r²SCAN predicts that Ca₈NiAg₂ intermetallic [#12] has a ρλ along the worst axis of 28.1 ×10⁻¹⁶ Ω m². r²SCAN predicts that gold indium silicide (Au₁₂In₅Si₂) [#12] has a ρλ along the worst axis of 25.5 ×10⁻¹⁶ Ω m². r2SCAN+U gives CaLaNiFeO6 [Pc] a ρλ along the worst axis of 559 ×10⁻¹⁶ Ω m² and a current spin polarization of 100 %. r²SCAN predicts that Sr2Pt4AuSi3 [P-4m2] has a ρλ along the worst axis of 35.9 ×10⁻¹⁶ Ω m².